Q: What does PBEsol on r2SCAN geometries give for solute Sb atoms in Ru$_2$Al$_3$ (I4/mmm) (rich limits set by the pure elements or spontaneous vacancies, ignoring other compounds) (remark: the same calculation in r2SCAN missed its lab check; this route is in doubt)?
A: The activation energy for Ru-vacancy-mediated diffusion at equilibrium under Ru-rich conditions, referenced to the most stable site is 8.44 eV, the Q (V_Al mechanism, equilibrium, Ru-rich, from the most stable site) is 2.98 eV, the Q (V_Ru mechanism, equilibrium, Al-rich, from the most stable site) is 3.97 eV and the activation energy for Al-vacancy-mediated diffusion at equilibrium under Al-rich conditions, referenced to the most stable site is 4.10 eV.